Computed values

- TaN [P-62m], +1.6% biaxial strain parallel to (0001), zero out-of-plane strain: hybrid DFT (HSE06) (remark: without LO-TO splitting) top zone-centre optical mode 667 cm-1
- SiGe4C [I-4m2], at 3 GPa: HISS cell volume per atom 17.5 Å3/atom
- Mg2Y2ZnAu3 [I4mm]: HSE12s cell volume per atom 20.7 Å3/atom
- Rh2LiSi2 [P4/mbm], at the lattice parameters of Rh2PdSi2: hybrid DFT (HSE06) DOS within ~0.2 eV of EF 0.173 states/eV per atom
- SnGeSe3 [R-3]: AM05 enthalpy of formation -0.20 eV atom⁻¹
- CaSrZnN2 [I4mm]: PET-OMat-S (machine-learned potential) (remark: without LO-TO splitting) top zone-centre optical mode 670 cm-1
- Nb3Zn2 [I4/mmm], on the lattice of Nb3Au2: optB88-vdW DOS within ~0.2 eV of EF 0.880 states/eV per atom
- BaRuNiO6 [P312]: DFT-PBEsol enthalpy of formation -1.37 eV atom⁻¹
- Au2Ag3 [I4/mmm], under 3 GPa pressure: DFT-PBEsol (remark: without LO-TO splitting) top zone-centre optical mode 165 cm-1
- Cu2O [Pn-3m], shear strain of +3% between the [110] and [001] directions: hybrid DFT (HSE06) computed direct band gap 1.929 eV, strain-induced change in total energy 0.480 meV atom⁻¹, tangential stress 0.387 GPa [experiment: unstrained Cu2O (Pn-3m): band gap = 2.1 eV (298 K)]
- Mo4InB2P [P-6m2]: r2SCAN+D3(BJ)+SOC DOS within ~0.2 eV of EF 0.447 states/eV per atom
- TiPd2Zn [P4/mmm]: DFT (r2SCAN) cell volume per atom 14.9 Å3/atom
- CaSeO4 [I41/amd]: vdW-DF-cx computed direct band gap 3.836 eV
- ordered PbCdS1.5Te0.5 [Pm], +4.5% uniaxial strain parallel to [010]: HISS computed direct band gap 2.451 eV, strain-induced change in total energy 6.848 meV atom⁻¹, uniaxial stress (tension positive) 1.596 GPa
- ordered ZnS0.8Se0.2 [Cm]: SevenNet-0 (machine-learned potential) B0 68 GPa
- Zr6PtSb2 [P-62m], +2.4% biaxial strain in the (11-20) plane: SevenNet-l3i5 (machine-learned potential) cell volume per atom 22.7 Å3/atom